Simulation summary

The band of the rock of SiH3 bonded to C (the higher in wavenumber of 2 such; 2 modes per cell) at the reacting site after the step SiH4(g) → SiH3* + H* (at the two atoms of one dimer (bare Si and bare C)) on clean Si(001)-(2×1) surface (2.4 nm² supercell) was studied in r2SCAN+rVV10 (remark: not checked against measurements; this method's intensities are noisy on Si and Ge, and weak ones by twofold or more; the structure has an imaginary mode, so may not be a minimum; the product may have lower forms), where its IR intensity per cell from the dynamic dipole normal to the surface equals 2.9 km/mol.

Within PBEsol, the band of the bend of CH bonded to two C and Hf (the 5th highest in wavenumber of 6 such; 2 modes per cell) at the reacting site after the step O-H* + O-Hf(C5H5)(NMe2)2* → (O)2Hf(C5H5)(NMe2)* + HNMe2 (earlier: HfCp(NMe2)3 binds at O-H and loses NMe2 as HNMe2) on amorphous SiO2 surface with 4.1 OH groups per nm² (1.5 nm² supercell) (remark: not checked against measurements; one small patch, and a learned potential made the glass; the product may have lower forms) is found to have an IR intensity per cell from the dynamic dipole normal to the surface of 0.8 km/mol.